Calculated properties

HSE06 on r²SCAN geometries predicts that a Ga atom (bonded to 4 O at 1.82 to 1.92 Å) in amorphous GaZnO_x (Ga/Zn = 1/2) (defect-free, quenched sample 3) (remark: such values missed their lab check; a learned potential made the glass) has a ⁷¹Ga quadrupolar coupling constant C_Q of 22.5 MHz. r²SCAN+rVV10 gives the band of the Si-N stretch of NH bonded to Hf and Si (one mode per cell) at the reacting site after the step N-H* + Hf(NMe2)4 → N-Hf(NMe2)3* + HNMe2 on amorphous Si3N4 with 4.3 NH2/nm² and 4.3 NH/nm² (1.2 nm² cell) (remark: one small patch, and a learned potential made the glass; the product may have lower forms) a mean bond distance of the stretching bonds of 1.710 Å, a bond-projected interatomic force constant in Cartesian coordinates of 19.6 eV/Å² and a share of the assigned vibration in the band of 68 %. hybrid DFT (HSE06) predicts that model 3 of an O vacancy near the interface of SiO2 on polar 4H-SiC faces (4.4 Å into the amorphous SiO2 from interface 2, the C face, (000-1), of 4H-SiC against SiO2, at a site bonded to 2 Si) (remark: one site in one model; one charge is only metastable; this method missed its lab check; includes rebonding) has a vertical transition level for charge +1 to 0 above the VBM of 4H-SiC of 3.53 eV, a reorganisation energy released in charge state 0 after vertical charge transition from +1 of 5.00 eV and a configuration-coordinate difference ΔQ between the +1 and 0 charge states of 8.3 amu^½ Å. LAK on r²SCAN geometries predicts that an O atom (bonded to 1 In, 1 Ga and 1 Zn; 3.25 Å from the defect) at interstitial H (charge -1; as a hydroxyl; nearest metals Zn at 2.5 Å, Zn at 2.6 Å, In at 2.8 Å, Ga at 3.0 Å and In at 3.2 Å) in amorphous In-Ga-Zn-O (In:Ga:Zn = 2:1:3) (remark: such values missed their lab check; a learned potential made the glass; it may ionize in a larger cell; metals trap two of the electrons, and in HSE06 such forms are almost never as stable as charge +1; includes a lasting rearrangement of the glass) has a C_Q (e²qQ/h) of ¹⁷O of 4.74 MHz. DFT (r2SCAN) gives K diffusion by exchange with a vacancy in Al3Ni2 (space group No. 164) (on Ni's site, paired with a vacancy of Ni) a local magnetic moment on K in the transition state of 0 μ_B, a V_rel (saddle point) of 16.7 Å3, a d_min(K-Al) at the TS of 2.71 Å and a d_min(K-Ni) at the TS of 2.82 Å. DFT (r2SCAN) gives As substituted for Si at the coincidence heterointerface between (110)-oriented tetragonal MoSi2 and (110)-oriented bcc Ta (one solute atom per 1.06 nm², matched at 3:7 surface cells, rotated by 24.7°, Ta strained by 1.4% and -3.1%) (remark: this method missed its lab check; an idealized interface, with no sites tried inside the Ta; the conductor would break within itself first) a change in Griffith work of interfacial separation per solute atom (Rice-Wang, negative if embrittling), solute on the MoSi2 fracture surface of -0.43 eV and a change in interfacial work of separation ΔW_sep per area, solute on the MoSi2 side after fracture of -0.06 J/m^2. LAK ΔSCF on r²SCAN geometries gives a Ga atom (neighbours O at 1.88, 1.88, 1.89 and 1.95 Å; nearest metal Zn at 3.02 Å; 2.27 Å from the defect) at an O vacancy (charge +2; the missing O was bonded to 1 Ga and 2 Zn; nearest metals Ga at 2.3 Å, Zn at 2.4 Å, Zn at 2.9 Å, Ga at 2.9 Å and Ga at 3.1 Å) in amorphous GaZnO_x (Ga/Zn = 1/1) (remark: not checked against measurements; a learned potential made the glass; without the cell's charged background, about 0.2 eV higher per unit of positive charge) a Ga 2p core-level shift (CLS) from the mean Ga binding energy in the pristine film of 1.14 eV. HISS predicts that Mg substituting for Ga near the a-HfO2/a-InGa3Zn2O8 interface (2.9 Å into the amorphous InGa3Zn2O8 from interface 1) (remark: one site in one model; involves a charge at which the stack's own anions bond to each other; the same calculation in HSE06 missed its lab check) has a (+1/0) charge transition level above the VBM of amorphous InGa3Zn2O8 of 2.10 eV. DFT (r2SCAN) predicts that an O atom (bonded to 2 In and 2 Zn; 2.86 Å from the defect) at an O vacancy holding one H (charge +1; as H on metal; the missing O was bonded to 1 In and 2 Zn; nearest metals Zn at 1.8 Å, Zn at 1.9 Å, In at 2.0 Å, In at 3.2 Å and In at 3.7 Å) in amorphous In-Zn oxide (In:Zn = 5:1) (remark: such values missed their lab check; a learned potential made the glass) has a C_Q (e²qQ/h) of ¹⁷O of 2.82 MHz and a η (EFG) of 0.32. PBEsol ΔSCF on r²SCAN+rVV10 geometries gives a C atom (bonded to O and 2 C; one of 2 alike) of intact adsorbed acetylacetone (enol) on clean anatase TiO2(101) (coverage 0.86 per nm²) (remark: less sure, as electrons probably drifted into a level that the hole pulls down) a C 1s binding energy (referenced to the vacuum level of the adsorbate-free surface, calibrated to one measured line) of 293.03 eV. DFT (LDA) predicts that single-layer α-In2Se3-structured AlGaTe3 with atomic planes Te/Al/Te/Ga/Te from the bottom up (the polar form is the one with its fourfold metal below, in a form with the polarity reversed, on its own relaxed lattice) (remark: not checked against measurements; rough, as the gap is nearly or fully closed; the gap closes away from the polar form, so it's sensitive to the k-mesh; the polar form is unstable) has an E − E_polar of -405.24 meV per 5-atom cell. HSE06 at r²SCAN's lattice gives P_Al in alpha-Al2O3 (charge -4, C1 symmetry) a minimum P-O bond distance at the defect site of 1.795 Å. a mean-field microkinetic model on r²SCAN+rVV10//rev-vdW-DF2 (worse than guessing on published processes) predicts that thermal ALD of copper on the (111) surface of Cu from [Cu(N,N'-dimethylacetamidinate)]2 and then N2H4 (doses: 10 Pa for 2 s then 100 Pa for 10 s, with 5 s purges, Me-amd: N,N'-dimethylacetamidinate) (remark: this model missed its lab check; the precursor already loosens a ligand as it lands; the model has no sink for the precursor's carbon, so any that stays limits growth; unlimited, CVD-like growth from an endless supply of gas, with solid C favoured) has a net Cu loading per cycle at T = 400 °C of 240000 atoms/nm². DD-PBE0 on HSE06 geometries predicts that Mg on Si's site next to interstitial Na in alpha-quartz SiO2 (space group P3221) (charge 0, spin 1/2, about C1 symmetry, nucleus: O with 1 Si at 1.61 Å, 1 Mg at 1.92 Å and 1 Na at 2.43 Å, 2.34 Å from the atom with the most spin) has a Fermi contact hyperfine coupling a_iso of ¹⁷O of -64.1 MHz, a ¹⁷O dipolar hyperfine coupling T (A∥ = a_iso + 2T) of -67.8 MHz, a nuclear quadrupole coupling constant of ¹⁷O of -6.27 MHz and a Voronoi spin population of the atom of 0.411 electrons. HSE06 on r²SCAN geometries gives an O atom (bonded to 4 In at 2.13 to 2.27 Å) in amorphous In-Ga oxide (In:Ga = 2:1) (defect-free, quenched sample 7) (remark: such values missed their lab check; a learned potential made the glass) a C_Q (e²qQ/h) of ¹⁷O of -1.62 MHz. RPBE on rescaled r²SCAN geometries gives a freestanding 2.98 nm thick membrane with (001) surface orientation, made of TiSi2 (space group No. 70) (with a the shortest axis and c the longest, 14 atomic layers, with 5.1 N atoms/nm² adsorbed in an ordered layer on the top face, 300 K, current along [100]) (remark: not checked against measurements; functionals differ widely on its moments) a ballistic conductance per unit width of 20.8 G₀/nm, an area-normalized ballistic conductance of 0.534 ×10¹⁵ S/m², a ratio of ballistic conductance per cross-sectional area to that of the bulk of 0.807, a ratio of electrical conductivity to that of the bulk for a common constant relaxation time of 0.612 and a ballistic conductance normalized to the clean-film value in the same crystallographic direction of 0.978.